Computed values

With HSE06 ΔSCF, we obtain for an As atom (bonded to 1 As at 2.48 Å, 2 Ga at 2.49 to 2.52 Å and 1 Al at 2.77 Å; 0.0 Å from the defect's centre; 1.0 Å into the GaAs from the interface) at an As dangling bond (backed by two Ga and one Al) (charge +1; 1.0 Å into the GaAs from the interface) in a stack of Al2O3 on As-terminated GaAs(001) (remark: atoms' shifts narrowly missed their lab check; one small model of the interface) an As 3d BE shift (reference: mean line position inside defect-free GaAs) of 0.46 eV.
Calculations on a Si atom (bonded to 2 F, and to 3 Cu of the surface) of intact adsorbed SiF2 on bare Cu(111) surface (θ = 1.14 nm⁻²) with RPBE ΔSCF on r2SCAN+rVV10 geometries (remark: not checked against measurements) yield a work-function-corrected Si 2p3/2 binding energy shift vs. Si with 2 bonded F neighbours in SiF2 vapour (Φ of the adsorbate-free surface added) of -4.55 eV.
With r2SCAN+rVV10, we obtain for the etch step (*Ge)(*GeH)GeF2 + HCl(g) → (*GeH)GeClF2 + *GeH (HCl breaking the Ge-Ge back bond; once the site has reacted with 1 HF) on H-covered Ge(110) with one adatom bound to each topmost Ge (periodic slab with a lateral area of 1.36 nm²) (remark: its k-points omit Γ, so the gap may be too wide) an energy of the highest occupied state of the initial slab, referenced to vacuum of -5.24 eV and a vacuum-aligned LUMO level of the starting slab of -3.19 eV.
Calculations on interstitial Pt in In3AlAs4 [P-43m] (an ordered alloy, with the pure elements as reservoirs) with HSE06 (remark: a lower state may be missing; a hybrid suits this metal reservoir poorly; not checked against measurements) yield a defect formation energy at mid-gap of 1.04 eV, a most stable charge state with the Fermi level at midgap of 0.00 e, a defect formation energy ΔHD,q (q = +1, EF = EV) of 0.73 eV and a defect formation energy ΔHD,q (q = 0, EF = EV) of 1.04 eV.